DFT results

When NiAs-type MoN (P63/mmc) (at 1.5 GPa) is calculated with SCAN, the density of states within about 0.2 eV of the Fermi level is 0.456 states/eV per atom and the mean Fermi velocity is 7.159 10⁵ m/s. We ran GAM on RuAg6Pd2 (No. 71) (remark: doubtful) and found that its density of states within about 0.2 eV of the Fermi level is 0.763 states/eV per atom and its largest spin moment on one atom is 2.037 μB. We ran WC on Cu5Al4 (No. 139) (-2% uniaxial strain along [100]) and found that its density of states within about 0.2 eV of the Fermi level is 0.317 states/eV per atom. We ran DFT (r2SCAN) on rock-salt InTe and found that its density of states within about 0.2 eV of the Fermi level is 0.480 states/eV per atom and its mean Fermi velocity is 9.472 10⁵ m/s.